Computed values

We ran DFT (PBEsol) on skutterudite LaRu₄P₁₂ and found that its formation energy is -0.78 eV atom⁻¹. When monoclinic Au₇Cu (No. 12) is calculated with DFT (PBEsol), the formation energy is 0.00 eV atom⁻¹.